First-principles data

With transition-state theory on r2SCAN+rVV10, we obtain for tetrakis(ethylmethylamido)hafnium adsorbed on a full inhibitor layer of acetylacetone (enol) (bound by Hacac → C5H7O2* + ½ H2; 2.7 per nm²), less one molecule per cell, on W (110), bare (1.48 nm² periodic slab model) (remark: not checked against measurements; with estimated vibrations) an activation energy for molecular desorption from the Arrhenius equation at 250 °C of 0.96 eV, a log10 of the attempt frequency for molecular desorption in s⁻¹ at 250 °C of 20.4, a lg(k_des/s⁻¹), molecular desorption, T = 150 °C of 9.0, a lg(k_des/s⁻¹), molecular desorption, T = 250 °C of 11.2 and a lg(k_des/s⁻¹), molecular desorption, T = 350 °C of 12.7.
Calculations on the aqueous conversion of [Ga(SO3)(H2O)5]⁺ (octahedral, singlet, ligand bound by 1 O) to [Ga(SO3)(H2O)4]⁺ (octahedral, singlet, ligand bound by 2 O) (balanced by liquid water; ligand, in any protonation state: sulfite) with PBE0-D3(BJ)/SMD//B3LYP-D4 with no outer waters (remark: not checked against measurements) yield a standard Gibbs free energy change at 25 °C of 9.4 kJ mol⁻¹.
With DFT (PBEsol), we obtain for the [11-2]-oriented open step edge on the (111) face of NiSi2 (fluorite structure, unreconstructed, terrace ending in a whole Si-Ni-Si layer, one layer high, from the vicinal (021) surface with terraces 3.8 Å wide, third lowest-energy edge termination in PBEsol at midway chemical potentials, whose least coordinated atom is Si with 4 neighbours, stoichiometric) (remark: the same calculation in r2SCAN+rVV10 missed its lab check) an energy to form one repeat length of step edge of 1522 meV and a formation energy per unit length of step edge of 230.5 meV/Å.
Calculations on Ge in place of one Ti atom 1.3 Å below the Al-terminated Al3Ti(110) surface (Ge relaxes off the site) with BEEF-vdW on rescaled rev-vdW-DF2 geometries (remark: the same calculation in rev-vdW-DF2 missed its lab check on pure metals) yield a ΔE_sub (Ge from Ge(s), Ti to Ti(s)) of 2.03 eV and a segregation energy relative to the equivalent site 4.0 Å below the surface (negative if this site is favored) of -0.11 eV.